Simulation summary

When a substitutional Cu impurity at the Pd site (site 1 of 7) in orthorhombic Pd13Mo3 (space group Amm2) (substitution level 1/26) is calculated with MACE-MPA-0 (machine-learned potential), the substitution energy is 0.28 eV.